According to r2SCAN+rVV10, Ni3Te2 in C2/m has an imaginary dielectric function ε2 (interband only) at 0.5 eV of 47, an imaginary dielectric function ε2 (interband only) at 0.75 eV of 42, an imaginary dielectric function ε2 (interband only) at 1 eV of 31, an imaginary dielectric function ε2 (interband only) at 1.25 eV of 17, an imaginary dielectric function ε2 (interband only) at 1.5 eV of 7.6 and an imaginary dielectric function ε2 (interband only) at 2 eV of 10.